Simulation summary

With hybrid DFT (HSE06), we obtain for scandium replacing hafnium (ScHf) in baddeleyite-type HfO<sub>2</sub> (charge 0, spin 1/2, about C1 symmetry, nucleus: Sc with 7 O at 2.05 to 2.33 Å, part of the defect, 2.19 Å from the atom with the most spin) (remark: not checked against measurements; a lower, rearranged state exists) a ⁴⁵Sc quadrupolar coupling constant C<sub>Q</sub> of -12.4 MHz and an EFG asymmetry (V<sub>xx</sub> − V<sub>yy</sub>)/V<sub>zz</sub> of 0.11.
With hybrid DFT (HSE06), we obtain for chlorine in an interstitial position (Cl<sub>i</sub>) in normal spinel Al<sub>2</sub>MgO<sub>4</sub> (remark: a lower state may be missing; a further charge may be stable; the guest may have taken a host atom's site; this method missed its lab check) a lower limit of the stable charge states of -1 e.
Calculations on the band of the O-C stretch of CH3 bonded to O (mixed with the bend of OH bonded to two Al and Hf; one mode per cell) at the reacting site after the step O-H* + Hf(MeCp)2Me(OMe) → O-Hf(MeCp)2(OMe)* + CH4 on hydroxylated (0001) surface of α-Al<sub>2</sub>O<sub>3</sub> at a bridging OH coverage of 15.3 nm⁻² (1.4 nm² cell) with DFT (PBEsol) (remark: the product may have lower forms) yield a mean length of the bonds involved in the stretch of 1.394 Å.
Calculations on an In atom (neighbours O at 2.05, 2.06, 2.08 and 2.09 Å; nearest metal In at 3.29 Å; 2.22 Å from the defect) at an O vacancy (charge +2; the missing O was bonded to 3 In and 1 Ga; nearest metals In at 2.2 Å, Ga at 2.3 Å, In at 2.5 Å, In at 2.6 Å and Ga at 3.8 Å) in amorphous indium gallium oxide with an atomic In:Ga ratio of 1:1 with LAK on r²SCAN geometries (remark: such values missed their lab check, which had only other elements; a learned potential made the glass) yield a ¹¹⁵In nuclear quadrupole coupling constant (C_Q) of 216 MHz and an electric-field-gradient (EFG) asymmetry η of 0.80.
With ωB97M-V//ωB97X-D3(BJ), we obtain for the gas-phase dissociative ionization e⁻ + GeMe(OMe)3 → GeMe(OMe)2⁺ + OCH3 + 2 e⁻ (remark: not checked against measurements) a 0 K thermochemical threshold energy of 10.49 eV.
Calculations on the elementary step Al(C<sub>2</sub>H<sub>5</sub>)F* → AlF* + C<sub>2</sub>H<sub>5</sub>* on IrAl(110) with mixed Al/Ir termination with r²SCAN+rVV10//rev-vdW-DF2 (remark: this method puts whole depositions too far uphill) yield an energy of reaction with all species adsorbed separately of -0.07 eV.
Calculations on oxygen hopping between interstitial positions in WC (space group P-6m2, No. 187) (in the fastest direction, along [001], under 1 bar of O2, as if the solution stayed dilute and no compound formed) with PBEsol + harmonic transition-state theory on rescaled r²SCAN geometries and vibrations (remark: not checked against measurements; a lower path may have been missed) yield a common logarithm of the permeability coefficient in atoms per metre per second at 100 °C of -48.3, a common logarithm of the permeability coefficient in atoms per metre per second at 400 °C of -18.7 and a common logarithm of the permeability coefficient in atoms per metre per second at 800 °C of -4.9.
With r²SCAN on HSE06 geometries, we obtain for boron replacing silicon complexed with an oxygen monovacancy (BSi–VO) in sinoite (Si<sub>2</sub>N<sub>2</sub>O) (charge 0, spin 1/2, about C1 symmetry, nucleus: O with 2 Si at 1.62 Å, 3.71 Å from the atom with the most spin) (remark: in a test radical the isotropic part was over 25% off the all-electron value) a ¹⁷O isotropic hyperfine coupling constant of -5.20 MHz and a ¹⁷O anisotropic hfi parameter (A∥ − a)/2 of -0.41 MHz.
Calculations on an N atom (in C6H18N3Ti; bonded to 2 C and Ti, and to Ru of the surface) of the adsorbed product of the step Ti(NMe2)4 → Ti(NMe2)3* + NMe2* on Ru(0001) with a quarter monolayer of atomic oxygen adsorbed at hcp hollows in a (2×2) arrangement (coverage 0.99 per nm²) with r²SCAN+rVV10 (remark: the product may have lower forms) yield a smallest bond length d(N–C) of 1.46 Å, a maximum N–C bond length of 1.47 Å, a r(N-Ti) of 2.11 Å, a N–Ru bond length to the surface of 2.21 Å and a vertical position with respect to the top non-H surface atom prior to adsorption of 1.3 Å.
With HSE06 at r²SCAN's lattice, we obtain for B on Si's site next to interstitial Li in diamond cubic Si (space group Fd-3m) (charge 0, C3v symmetry, local vibrational mode: the 2nd highest of 2, 2-fold degenerate) a harmonic wavenumber for a supercell of 64 lattice sites with single-k-point sampling of 583 cm-1.
With ωB97X-D3(BJ), we obtain for gaseous GaHI2⁺ (doublet, cation of: hydridodiiodogallium) a q<sub>Hirshfeld</sub>(Ga) of 0.54 e, a q<sub>Hirshfeld</sub>(H) of -0.01 e, a Hirshfeld partial charge on each iodine atom of 0.23 e, a Ga Hirshfeld spin population of 0.01, a H Hirshfeld spin population of 0.00 and a Hirshfeld spin population on each I atom of 0.50.
Calculations on the reaction cyclo[C(CF3)CHC(CF3)OSiHO]* → cyclo[C(CF3)CHC(CF3)OSiO]* + H* on Ir(211) with RPBE//rev-vdW-DF2 (remark: the saddle is mainly another motion than the bond's breaking) yield an activation energy from the adsorbed reactant of 0.46 eV.
With HSE06 ΔSCF on r²SCAN+rVV10 geometries, we obtain for a surface N atom (bonded to 2 H, and to Si of the adsorbate; donating an H bond to N; 3.0 Å above the adsorbate-free surface's top heavy atom) beside reacted SiCl4 (split into Cl3H2NSi (with NH2 from the slab, with no bond to the surface) and Cl (on Al)) on AlN(0001) surface with 3/4 of the topmost Al atoms terminated by NH<sub>2</sub> and the remaining 1/4 by NH<sub>3</sub> (coverage 1.00 per nm²) (remark: its lab check passed, but had no case like this; the slab has an unscreened polarization field; the slab's own field lowers the top's lines by roughly 0.55 eV against the substrate's; other products may be lower) a N 1s core-level binding energy (CLBE, from the surface's pre-adsorption vacuum level, aligned to one measured peak) of 403.08 eV and an E<sub>B</sub>(N 1s) − E<sub>B</sub>(substrate N 1s) of 2.32 eV.
Calculations on an isolated 0.61 nm thick (100) slab of ScAl<sub>3</sub> (space group Pm-3m, No. 221) (3 atomic layers, both faces Al-terminated, with 6 Cl atoms/nm² adsorbed in an ordered layer on the top face) with DFT (r2SCAN) yield a Cl height above the topmost atom of the film of 1.91 Å and a shortest Cl–Al adsorbate–substrate distance of 2.40 Å.
Calculations on the aqueous cleavage of the Si-O bond of Si(CH2CH2CF3)(OH)2-OSiH3 (a cluster model of a low-k film or a silane's monolayer) by F⁻ (3 further explicit waters, etchant at 1 mol/L, associative path) with r²SCAN-D4/SMD//B3LYP-D4 (remark: this method missed its lab check) yield a Gibbs free energy barrier at 25 °C (largest rise from the reactants or any preceding minimum) of 57.5 kJ mol⁻¹ and a log₁₀(k<sub>TST</sub>/s⁻¹) per bond (25 °C, [etchant] = 1 M) of 2.7.
With hybrid DFT (HSE06), we obtain for O on C's site next to a vacancy of C in 4H-SiC (space group P63mc) (4H polytype, charge +1, spin 1/2, on the hexagonal site of C and the quasi-cubic site of C, about Cs symmetry, nucleus: C with 4 Si at 1.87 to 1.90 Å, 1.87 Å from the atom with the most spin, mean of 2 alike) a ¹³C Fermi contact term a of 25.7 MHz, an anisotropic ¹³C HFC A<sub>aniso</sub> (A∥ = A<sub>iso</sub> + 2A_aniso) of 5.34 MHz, a net unpaired spin inside the atomic Voronoi polyhedron of 0.054 electrons, a spin-up minus spin-down s occupation in the atom's PAW sphere of 0.004 electrons and a site-projected net spin of p character (PAW sphere) of 0.027 electrons.